First-principles data

Cl at the Σ9 (114)[1-10] symmetric tilt grain boundary in bcc Mo, one solute atom per 0.84 nm² / r²SCAN (remark: not checked against measurements) / free-surface segregation energy from a substitutional site in bulk Mo (negative if bound) (solute at its most stable site on either fracture surface): -6.61 eV